SrPt2As2 in P2_1/c, monoclinic was studied in r²SCAN, where its bulk elastic modulus equals 104 GPa.
Within r2SCAN+rVV10, Y3Pt2Ga9 in Immm, orthorhombic is found to have a bulk elastic modulus of 103 GPa.
Within r²SCAN, La4Ni2Ru in I-42d, tetragonal is found to have a bulk elastic modulus of 51 GPa.
Sc3Rh4Zn in R-3m, rhombohedral was studied in r²SCAN, where its bulk elastic modulus equals 157 GPa.
Ba3LaO4 in C2/m, monoclinic was studied in r²SCAN, where its bulk elastic modulus equals 84 GPa.
TiTa3Si2 in Fmm2, orthorhombic was studied in r²SCAN, where its bulk elastic modulus equals 209 GPa.
Bi12CoTa3O28 in P1, triclinic was studied in r²SCAN, where its bulk elastic modulus equals 102 GPa.
Within r²SCAN, Y2Fe2Co15 in R-3m, rhombohedral is found to have a bulk elastic modulus of 158 GPa.
Within r²SCAN, Pb2CdRuO6 in C2/m, monoclinic is found to have a bulk elastic modulus of 129 GPa.
Within r2SCAN+rVV10, NiGa11Se30 in P1 is found to have a bulk elastic modulus of 21 GPa.
double perovskite Sr2CdWO6 in P2_1/c, monoclinic was studied in r2SCAN+rVV10, where its bulk elastic modulus equals 142 GPa.
lead cyanamide in Pnma, orthorhombic was studied in r2SCAN+rVV10, where its bulk elastic modulus equals 42 GPa.